First-principles data

Calculations on a neutral Nb vacancy (VNb) (site 1 of 3) in ordered Ta₀.₂₅Nb₀.₇₅N in Pmm2 (32-atom supercell, referenced to the pure elements) with PET-OMAD-S (machine-learned potential) yield an E_f of 1.47 eV.

With PET-OMAD-S (machine-learned potential), we obtain for a neutral Si vacancy (VSi) in PtPdSi in F-43m (24-atom supercell, referenced to the pure elements) an E_f of 2.34 eV.

Calculations on a neutral Fe vacancy (VFe) (site 2 of 2) in Fe₆GaBi in P-6m2 (24-atom supercell, referenced to the pure elements) with DFT-r2SCAN (remark: doubtful: it includes the strain energy of another functional's geometry) yield an E_f of 0.19 eV.

Calculations on a neutral Si interstitial in Co4NiSi10 in C2/m (45-atom cell, from the pure elements) with vdW-DF-cx (remark: doubtful: it includes the strain energy of another functional's geometry) yield an E_f of 2.22 eV.

With DFT-PBEsol, we obtain for a neutral Ge vacancy (VGe) (site 6 of 7) in ordered Sn₀.₂Ge₀.₇Si₀.₁ in Cm (30-atom supercell, referenced to the pure elements) (remark: doubtful: it includes the strain energy of another functional's geometry) an E_f of 2.54 eV.

With SevenNet-0 (machine-learned potential), we obtain for a neutral Se-on-Te antisite defect (SeTe) (5-fold site) in ordered Y₂Se₀.₅S₀.₅Te₂ in Imm2 (30-atom supercell, referenced to the pure elements) an E_f of -0.41 eV.

Calculations on a neutral Sc vacancy in ScAlN2 in R3m (28-atom cell, from the pure elements) with DFT (LDA) (remark: doubtful: it includes the strain energy of another functional's geometry) yield an E_f of 10.25 eV.

Calculations on a neutral Ga vacancy (VGa) in InGaNAs in P3m1 (36-atom supercell, referenced to the pure elements) with PET-OMat-S (machine-learned potential) yield an E_f of 2.87 eV.

With AM05, we obtain for a neutral As-on-Nb antisite defect (AsNb) (site 2 of 3) in ordered NbAs₀.₂₅P₀.₇₅ in C2 (32-atom supercell, referenced to the pure elements) (remark: doubtful: it includes the strain energy of another functional's geometry) an E_f of 4.01 eV.

With DFT (LDA), we obtain for a neutral S vacancy (VS) (next to 3 Nb) in MoNbS₄ in P-6m2 (24-atom supercell, referenced to the pure elements) (remark: doubtful: it includes the strain energy of another functional's geometry) an E_f of 2.70 eV.

With DFT (LDA), we obtain for a neutral O vacancy (VO) (site 4 of 8) in SiO₂ in P1 (in the oxygen-rich limit, using a cell of 24 atoms) (remark: doubtful: it includes the strain energy of another functional's geometry) an E_f of 6.06 eV.

Calculations on neutral Li at an interstitial site (Liᵢ) in wurtzite AlN (in the aluminum-rich limit, using a cell of 36 atoms) with DFT-PBE yield an E_f of 4.01 eV.

With DFT-PBEsol, we obtain for a neutral Al vacancy (VAl) (site 2 of 2) in ordered In₀.₆Al₀.₄As in R3m (40-atom supercell, referenced to the pure elements) an E_f of 3.17 eV.

With rSCAN, we obtain for a neutral Zr vacancy (VZr) (4-fold site) in Zr₃Ge₃N₈ in R-3m (28-atom supercell, referenced to the pure elements) (remark: doubtful: it includes the strain energy of another functional's geometry) an E_f of 11.36 eV.

With DFT (LDA), we obtain for a neutral O vacancy (VO) (site 3 of 3) in Mg₄MnO₅ in R-3m (40-atom supercell, referenced to the pure elements) (remark: doubtful: it includes the strain energy of another functional's geometry) an E_f of 7.40 eV.

Calculations on a neutral Ge-on-Te antisite defect (GeTe) (site 1 of 4) in ordered Sn₀.₂Ge₀.₈S₀.₂Te₀.₈ in Cm (30-atom supercell, referenced to the pure elements) with PET-OMat-S (machine-learned potential) yield an E_f of 1.43 eV.